DFT results

Ge dangling bond with two Ge and one Si back-bond near the SiO2/Si0.25Ge0.75(001) interface, the Si0.25Ge0.75 relaxed, 0.5 Å into the Si0.25Ge0.75 from interface 2, total charge 0, reaction: Ge• + NH3 → Ge-NH2 + H; r2SCAN+rVV10 + transition-state theory with a kT/h prefactor (remark: one path at one site in one model; the bonds that change differ from those named; the released atom ends up bonded, not free; not checked against measurements); log10(k_reverse [s⁻¹]) at 125 °C, incl. ZPE 8.9; log10(k_reverse [s⁻¹]) at 400 °C, incl. ZPE 10.8